Task: estimate the evGW0@r²SCAN result for SnAl2MgO6 (P-3m1).
Answer: threshold energy for strong absorption (10 per micrometer) 7.367 eV, 589 nm reflectivity 6.679 %, n(589 nm) 1.697, imaginary refractive index (589 nm) 0.000, n(193 nm) 1.818 and imaginary refractive index (193 nm) 0.093